r2SCAN meta-GGA gives Pd3In2S2 [R-3m] an atomic volume of 19.0 Å³ per atom.
r2SCAN+rVV10 gives ordered GeSe0.5Te0.5 [R3m] (uniaxial strain ε = -1.5% along [1-100]) (remark: without LO-TO splitting) a top zone-centre optical mode of 222 cm^-1.
DFT-LDA gives CdZn3Te4 [P-4m2] (-0.8% biaxial strain in the (001) plane) a strain-induced change in total energy of 0.672 meV atom⁻¹ and an average of the two in-plane principal stresses (tension taken as positive) of -0.465 GPa.
HSE06 hybrid DFT gives In2ZnMgSr [I-4m2] a theoretical bandgap of 0.00 eV.